First-principles data

crystal  symmetry  method  remark  mixing energy relative to C and Si in the Fd-3m structure [meV atom⁻¹]
3C-SiC  -  PET-OMAD-S (machine-learned potential)  -  -273.6
SiC3  P-4m2, tetragonal  PBEsol  doubtful: the cell and its end members may not have kept one structure  406.0